Calculated properties

Cu in place of one Ni atom 3.8 Å below the Ni-terminated δ-Ni2Si(100) surface, axes b < a < c / BEEF-vdW on rescaled rev-vdW-DF2 geometries (remark: the same calculation in rev-vdW-DF2 missed its lab check on pure metals; the clean slab may be magnetic) / ΔE for host + Cu(s) → host with Cu replacing one Ni + Ni(s, ferromagnetic): 0.85 eV
Sb_Co in CoSi(100) (Co/Si-terminated, site depth 4.3 Å) / r²SCAN+rVV10 on rescaled rev-vdW-DF2 geometries (remark: the same calculation in rev-vdW-DF2 missed its lab check on pure metals; the slab may have a lower magnetic state; the clean slab may be magnetic; metastable, as a structure with a displaced host atom lies over 1 eV lower) / formation energy of substitutional Sb on the Co site relative to SbH3(g) − 3/2 H2(g) and ferromagnetic Co(s): 4.54 eV
B in place of one W atom 1.5 Å below the W(100) surface, B relaxes off the site / rev-vdW-DF2 (remark: this method missed its lab check on pure metals) / E_form(B_W) with respect to BH3(g) − 3/2 H2(g) and solid W: -0.54 eV / energy of the impurity at this site relative to the same kind of site 4.6 Å deep (negative means more stable here): -2.44 eV
substitutional Sb at a site 4.6 Å below the Pt(111) surface / rev-vdW-DF2 (remark: this method missed its lab check on pure metals) / E_form(Sb_Pt) with respect to SbH3(g) − 3/2 H2(g) and solid Pt: -2.08 eV
one Ag atom filling a single Ni vacancy 0.2 Å beneath the Al/Ni-terminated (110) facet of NiAl / rev-vdW-DF2 (remark: this method missed its lab check on pure metals) / ΔE for host + Ag(s) → host with Ag replacing one Ni + Ni(s, ferromagnetic): 0.49 eV / energy of the impurity at this site relative to the same kind of site 4.2 Å deep (negative means more stable here): -1.21 eV
substitutional Ta at a top-layer Al site of the Al-terminated θ-CuAl2(001) surface / rev-vdW-DF2 (remark: this method missed its lab check on pure metals) / E_sub (Ta replacing Al, solid Ta and Al as references): 1.30 eV / energy of the impurity at this site relative to the same kind of site 4.7 Å deep (negative means more stable here): 0.82 eV
one Hf atom filling a single Ir vacancy 0.3 Å beneath the Al/Ir-terminated (110) facet of IrAl / BEEF-vdW on rescaled rev-vdW-DF2 geometries (remark: the same calculation in rev-vdW-DF2 missed its lab check on pure metals) / E_sub (Hf replacing Ir, solid Hf and Ir as references): 0.45 eV / energy of the impurity at this site relative to the same kind of site 4.4 Å deep (negative means more stable here): -1.60 eV
platinum replacing one host atom in the outermost plane of the molybdenum (100) surface / RPBE on rescaled rev-vdW-DF2 geometries (remark: the same calculation in rev-vdW-DF2 missed its lab check on pure metals) / E_sub (Pt replacing Mo, solid Pt and Mo as references): -1.64 eV / energy of the impurity at this site relative to the same kind of site 4.6 Å deep (negative means more stable here): -1.83 eV
Ti in place of one Al atom 4.0 Å below the Al-terminated Al3Ti(110) surface / RPBE on rescaled rev-vdW-DF2 geometries (remark: the same calculation in rev-vdW-DF2 missed its lab check on pure metals) / E_sub (Ti replacing Al, solid Ti and Al as references): 0.30 eV
substitutional Pd at a top-layer Si site of the Si-terminated tetragonal MoSi2(112) surface / RPBE on rescaled rev-vdW-DF2 geometries (remark: the same calculation in rev-vdW-DF2 missed its lab check on pure metals; metastable, as the impurity lies lower away from the site) / E_sub (Pd replacing Si, solid Pd and Si as references): 0.14 eV / energy of the impurity at this site relative to the same kind of site 4.4 Å deep (negative means more stable here): -2.07 eV
platinum replacing one host atom in the outermost plane of the ruthenium (10-10) surface / rev-vdW-DF2 (remark: this method missed its lab check on pure metals) / E_sub (Pt replacing Ru, solid Pt and Ru as references): -0.75 eV / energy of the impurity at this site relative to the same kind of site 4.6 Å deep (negative means more stable here): -0.69 eV
Mo in place of one Si atom 0.5 Å below the Si-terminated tetragonal WSi2(112) surface / BEEF-vdW on rescaled rev-vdW-DF2 geometries (remark: the same calculation in rev-vdW-DF2 missed its lab check on pure metals) / E_sub (Mo replacing Si, solid Mo and Si as references): 1.34 eV / energy of the impurity at this site relative to the same kind of site 4.4 Å deep (negative means more stable here): -0.73 eV
substitutional O at the Ta site 1.2 Å below the Si-terminated TaSi2(10-12) surface, O relaxes off the site / rev-vdW-DF2 (remark: this method missed its lab check on pure metals; metastable, as the impurity lies lower away from the site) / formation energy of substitutional O on the Ta site relative to H2O(g) − H2(g) and Ta(s): 1.46 eV / energy of the impurity at this site relative to the same kind of site 4.2 Å deep (negative means more stable here): -2.37 eV
substitutional B at the Pt site 1.0 Å below the Si-terminated PtSi(011) surface, axes b < a < c / rev-vdW-DF2 (remark: this method missed its lab check on pure metals; a host atom moved far off its site) / E_form(B_Pt) with respect to BH3(g) − 3/2 H2(g) and solid Pt: 1.29 eV / energy of the impurity at this site relative to the same kind of site 4.0 Å deep (negative means more stable here): -0.12 eV
Ge in place of one Si atom 1.5 Å below the Si-terminated IrSi(011) surface, axes b < a < c / RPBE on rescaled rev-vdW-DF2 geometries (remark: the same calculation in rev-vdW-DF2 missed its lab check on pure metals) / E_sub (Ge replacing Si, solid Ge and Si as references): 0.85 eV / energy of the impurity at this site relative to the same kind of site 4.5 Å deep (negative means more stable here): 0.00 eV
Rh in place of one Ni atom 1.7 Å below the Ni/Si-terminated NiSi(111) surface, axes b < a < c / r²SCAN+rVV10 on rescaled rev-vdW-DF2 geometries (remark: the same calculation in rev-vdW-DF2 missed its lab check on pure metals) / ΔE for host + Rh(s) → host with Rh replacing one Ni + Ni(s, ferromagnetic): -0.57 eV / energy of the impurity at this site relative to the same kind of site 4.0 Å deep (negative means more stable here): -0.05 eV
As_Si defect in the topmost plane of the Si-terminated (110) surface of Mo3Si / rev-vdW-DF2 (remark: this method missed its lab check on pure metals) / E_form(As_Si) with respect to AsH3(g) − 3/2 H2(g) and solid Si: -1.49 eV / energy of the impurity at this site relative to the same kind of site 3.2 Å deep (negative means more stable here): -1.74 eV
C in place of one Ir atom 4.6 Å below the stepped Ir(211) surface, C relaxes off the site / r²SCAN+rVV10 on rescaled rev-vdW-DF2 geometries (remark: the same calculation in rev-vdW-DF2 missed its lab check on pure metals) / ΔE for host + CH4(g) → host with C in place of one Ir + 2 H2(g) + Ir(s): 4.46 eV
single I_Si defect 3.1 Å beneath the Si-terminated (111) surface of C54-TiSi2, axes a < b < c / BEEF-vdW on rescaled rev-vdW-DF2 geometries (remark: the same calculation in rev-vdW-DF2 missed its lab check on pure metals; the clean surface is partly reconstructed) / substitution energy ΔE_sub (I source: HI gas minus 0.5 H2, Si sink: solid Si): 2.91 eV / energy of the impurity at this site relative to the same kind of site 4.4 Å deep (negative means more stable here): -0.01 eV
single S_Al defect 1.1 Å beneath the Al-terminated Al3Ta(110) surface, S relaxes off the site / r²SCAN+rVV10 on rescaled rev-vdW-DF2 geometries (remark: the same calculation in rev-vdW-DF2 missed its lab check on pure metals) / formation energy of substitutional S on the Al site relative to H2S(g) − H2(g) and Al(s): 0.72 eV / energy of the impurity at this site relative to the same kind of site 4.0 Å deep (negative means more stable here): -0.92 eV
one Cu atom filling a single Sc vacancy 4.9 Å beneath the Al/Sc-terminated (111) facet of Al3Sc / r²SCAN+rVV10 on rescaled rev-vdW-DF2 geometries (remark: the same calculation in rev-vdW-DF2 missed its lab check on pure metals) / E_sub (Cu replacing Sc, solid Cu and Sc as references): 2.80 eV
C in place of one Si atom 1.9 Å below the Si-terminated NbSi2(10-12) surface, C relaxes off the site / r²SCAN+rVV10 on rescaled rev-vdW-DF2 geometries (remark: the same calculation in rev-vdW-DF2 missed its lab check on pure metals) / ΔE for host + CH4(g) → host with C in place of one Si + 2 H2(g) + Si(s): 3.37 eV / energy of the impurity at this site relative to the same kind of site 4.1 Å deep (negative means more stable here): -1.19 eV
V substituted at the Ru position in non-crystalline Ru50Ta50, mean over sites / RPBE on r²SCAN geometries (remark: not checked against measurements; a learned potential made the glass; only 2 sites gave a value) / site-substitution energy against elemental bulk V and Ru: 0.17 eV
H in place of one Cu atom 2.1 Å below the Cu(111) surface, H sits at the side of the vacancy, whose formation is included / RPBE on rescaled rev-vdW-DF2 geometries (remark: the same calculation in rev-vdW-DF2 missed its lab check on pure metals; metastable, as the impurity lies lower away from the site) / substitution energy (H taken from gaseous ½ H2, Cu returned to solid Cu): 1.20 eV / energy of the impurity at this site relative to the same kind of site 4.1 Å deep (negative means more stable here): -0.09 eV